{"compound": "interstitial H near the interface of GeO2 on Ge(110)", "system": "1.3 Å into the amorphous GeO2 from interface 2, bonded to 1 O at charge +1, bonded to 1 O at charge -1", "method": "HSE06 hybrid DFT", "remark": "one site in one model; one charge is only metastable; its rebonding leaves an atom further out short of a bond; the H stays a proton, with its electrons on the stack's own atoms; this method missed its lab check; includes rebonding", "ε_vert(0→+1) − EV(Ge) [eV]": -0.09, "lattice relaxation energy following the vertical 0 → +1 transition [eV]": 1.02, "ΔQ (+1/0) [amu^½ Å]": 14.1}